Simulation summary

ωB97M-V//r²SCAN+rVV10 run on fluorinated monoclinic ZrO₂(-111) surface at a F coverage of 18.0 nm⁻², reaction Zr(SCH3)4* → Zr vacancy + Zr(SCH3)4(g) at a top Zr atom (originally bonded to 6 F; already out on the surface, 6.4 Å from its lattice site), restructured surface, 1.33 nm² supercell (remark: not checked against measurements; a state may be metastable; includes a rearrangement of the surface; the surface has many rebuilt forms, and lower ones may exist; the surface is metastable, as it has a lower form) finished: energy cost of releasing the etch product from the surface into the gas phase = 3.84 eV